MACE-MPA-0 (machine-learned potential) gives a copper substitutional on palladium in PdAu (R-3m) (1 in 16) a ΔE_sub of -0.1 eV.
r²SCAN+rVV10 predicts that Nb substituting for W in a sheet of Cu2WP2Cl2 (1 in 4) (remark: doubtful: it includes the strain energy of another functional's geometry) has a ΔE_sub of -1.4 eV.
PBEsol predicts that a germanium substitutional on silicon (next to 4 Co and 6 Ni) in CoNi3Si2 (Pmc2_1) (1 in 8) has a ΔE_sub of 0.9 eV.
PBE gives Eu substituting for In in InGa3N4 (P-43m) (1 in 4) a ΔE_sub of -0.5 eV.
rev-vdW-DF2 predicts that an arsenic substitutional on sulfur (site 1 of 4) in Pb5Sn2S4Se3 (C2) (1 in 8) has a ΔE_sub of 1.6 eV.
PBE gives a bismuth substitutional on hafnium in Hf2CN (P-3m1) (1 in 18) (remark: doubtful: it includes the strain energy of another functional's geometry) a ΔE_sub of 7.8 eV.
PBEsol gives substitutional titanium in hcp Sc (P6_3/mmc) (1 in 36) a ΔE_sub of 0.3 eV.
PBE gives Sn substituting for Ga in InGaO3 (P63/mmc) (1 in 6) (remark: doubtful) a ΔE_sub of 1.6 eV.
PBEsol predicts that a palladium substitutional on silver in MgAg2Al (Fm-3m) (1 in 16) (remark: doubtful: it includes the strain energy of another functional's geometry) has a ΔE_sub of -1.4 eV.
PBEsol predicts that a chlorine substitutional on oxygen in Y2CO (R-3m) (1 in 7) (remark: doubtful) has a ΔE_sub of 3.0 eV.
PET-OMat-S (machine-learned potential) predicts that a gallium substitutional on aluminum in Co2AlSi2 (P-3m1) (1 in 6) has a ΔE_sub of 0.6 eV.
PBEsol predicts that a nickel substitutional on palladium (site 1 of 3) in Ti5Pd3Si8 (Pm) (1 in 6) has a ΔE_sub of 0.2 eV.
PBE predicts that a gold substitutional on nickel in NiAl (R-3m) (under +1.6% of biaxial strain in the (0001) plane ({111} on the underlying cubic axes), 1 in 16) has a ΔE_sub of 0.3 eV.
r2SCAN gives a vanadium substitutional on molybdenum in WMo2C3 (P-6m2) (1 in 8) a ΔE_sub of 0.0 eV.
PBE predicts that a mercury substitutional on gallium in ordered In0.6Ga0.2Al0.2P (R3m) (1 in 4) (remark: doubtful: it includes the strain energy of another functional's geometry) has a ΔE_sub of 1.7 eV.
PBEsol predicts that a phosphorus substitutional on selenium in NaInSe2 (R-3m) (1 in 14) has a ΔE_sub of 2.3 eV.
vdW-DF-cx gives Ta substituting for Nb in BaNb3O6 (R3m) (1 in 9) (remark: doubtful: it includes the strain energy of another functional's geometry) a ΔE_sub of -0.1 eV.
PBE gives a vanadium substitutional on titanium in ordered Ba0.5Sr0.5TiO3 (I4mm) (1 in 6) (remark: doubtful: it includes the strain energy of another functional's geometry) a ΔE_sub of 2.4 eV.
PBEsol predicts that a phosphorus substitutional on oxygen in Al2O3 (R-3) (1 in 24) (remark: doubtful: it includes the strain energy of another functional's geometry) has a ΔE_sub of 8.8 eV.
PBE gives a gallium substitutional on silicon in MgHfSi2O7 (C2) (1 in 6) a ΔE_sub of 5.3 eV.
PET-OMat-S (machine-learned potential) predicts that La substituting for Y in YNi2B2C (I4/mmm) (1 in 5) has a ΔE_sub of 0.6 eV.
PET-MAD-S 1.6 (machine-learned potential) predicts that an aluminum substitutional on cadmium in ordered Cd0.5Hg0.5Se (P3m1) (1 in 9) has a ΔE_sub of -0.7 eV.
PBE+D3 gives Ga substituting for Si in alpha-cristobalite SiO2 (P41212) (1 in 8) (remark: doubtful: it includes the strain energy of another functional's geometry) a ΔE_sub of 5.4 eV.
PBEsol predicts that a tellurium substitutional on antimony in ordered In0.25Ga0.25Al0.5Sb0.25As0.75 (Pm) (1 in 4) (remark: doubtful) has a ΔE_sub of -0.1 eV.